Task: estimate the HSE06 result for an Al monovacancy adjacent to C substituting for Al in alpha-aluminum oxide (charge 0, spin 1, about C1 symmetry, nucleus: Al with 6 O at 1.81 to 2.05 Å, 4.23 Å from the atom with the most spin) (remark: the ground state is unsure).
Answer: ²⁷Al quadrupolar coupling constant 5.63 MHz, electric field gradient asymmetry parameter 0.06, N↑ − N↓ in the atom's Voronoi cell -0.007 electrons, s contribution to the site's PAW-sphere spin magnetisation -0.002 electrons, spin-up minus spin-down p occupation in the atom's PAW sphere -0.004 electrons and d contribution to the site's PAW-sphere spin magnetisation -0.001 electrons

Task: estimate the DD-PBE0 on HSE06 geometries result for Ge substituting for Al in wurtzite aluminum nitride (charge 0, spin 1/2, about Cs symmetry, nucleus: Al with 4 N at 1.86 to 1.90 Å, 3.17 Å from the atom with the most spin, mean of 2 alike) (remark: this charge is never the stable one).
Answer: ²⁷Al quadrupolar coupling constant 2.05 MHz and N↑ − N↓ in the atom's Voronoi cell 0.009 electrons